First-principles data

compound, symmetry, system, theory, remark, ΔEf [eV]
Ga3Al3N5P, #6, "neutral vacancy on the gallium sublattice (VGa) (site 2 of 3), pure-element reservoirs, 24-atom supercell", DFT-r2SCAN, -, 2.33
Zr8In2C3N3, #164, "neutral vacancy on the indium sublattice (VIn), pure-element reservoirs, 48-atom supercell", DFT-PBEsol, -, 2.99
La6Sb2AsTe3, #2, "neutral tellurium antisite on the antimony site (TeSb), pure-element reservoirs, 36-atom supercell", PET-OMat-S (machine-learned potential), -, -0.54
YFe6Ga6, Immm, "neutral Y-on-Fe antisite (site 1 of 2), 26-atom cell, from the pure elements", DFT-PBEsol, -, 2.51
ZrTi6Sn4, R-3m, "neutral Sn vacancy (10-fold site), 33-atom cell, from the pure elements", r²SCAN+D3(BJ)-ATM, -, 3.70
Hf3Rh2Al3, #189, "neutral rhodium antisite on the hafnium site (RhHf), pure-element reservoirs, 24-atom supercell", DFT-PBEsol, -, 0.62
Ru2CuAl3, #129, "neutral boron at an interstitial site (B_i), pure-element reservoirs, 24-atom supercell", DFT-PBEsol, -, 3.03
CoAl3, #63, "neutral vacancy on the aluminum sublattice (VAl) (12-fold site), Co-rich case, periodic cell with 24 atoms", r²SCAN+rVV10, "doubtful: the cells may be in different spin or electronic states, so their differences needn't come from the stated change", 1.43